We ran rev-vdW-DF2 on Rh(CH₂CHCH₂)_ad on the RhAl(110) facet terminated by both Al and Rh and already bearing I adatoms at an areal density of 3.0 nm⁻² (1.01 nm² cell) (remark: this method missed its lab check on clean surfaces) and found that its E_form (ref. Rh(s), CH₄(g), H₂(g)) is 2.43 eV and its shift in adsorption energy vs. the clean surface (positive if weaker) is -0.50 eV.

We ran ωB97M-V//r2SCAN+rVV10 on the reaction OH* + N2H4 → NHNH2* + H2O (surface group's replacement) on hydroxylated β-Ga₂O₃(010) with 5.8 terminal and 5.8 bridging OH/nm² (1.37 nm² cell) (remark: not checked against measurements; the barrier may be largely the molecule's release from another site; the path ends above the lowest product, and the step's own rise may be far lower) and found that its overall activation energy, largest rise from any state to a later one, with desorption included is 2.12 eV.

When the etch step (*N)3SiF + HF(g) + H2O(g) → (*N)2SiF2 + *NH + H2O(g) (HF breaking the Si-N back bond, with H2O as the proton's relay) on β-Si3N4(10-10) with 4.5 NH2 and 4.5 NH per nm² (1.32 nm² cell) is calculated with r2SCAN+rVV10, the zero-point energy correction to the reaction energy from separated reactants to separated products is 0.12 eV.

When a Cl atom (bonded to B, and to 2 Hf of the surface; one of 2 alike) of intact adsorbed BCl3 on clean monoclinic HfO₂(001) surface (coverage 0.95 per nm²) is calculated with r2SCAN ΔSCF on r2SCAN+rVV10 geometries (remark: not checked against measurements; the surface is metastable, as it has a lower form; at best metastable, as a reacted form is lower; a bond of the surface opens), the Cl 2p3/2 binding energy minus that of Cl bonded to B in gaseous BCl₃ is -1.67 eV, the initial-state term of ΔE_B(Cl 2p3/2) relative to Cl attached to B in BCl₃ gas is 0.10 eV and the final-state relaxation contribution to the Cl 2p3/2 chemical shift from chlorine bonded to boron in the free BCl₃ molecule is -1.77 eV.